Computed values

When F on O's site next to La on Hf's site in monoclinic HfO2 (space group P21/c) (charge +1, spin 1/2, on the O site with 3 Hf at a mean 2.08 Å, about C1 symmetry, nucleus: Hf with 7 O at 2.02 to 2.28 Å, 3.92 Å from the atom with the most spin) is calculated with HSE06, the Voronoi spin population of the atom is 0.005 electrons, the PAW-sphere p spin population of the atom is 0.002 electrons and the integrated d spin density inside the atomic PAW sphere is 0.002 electrons.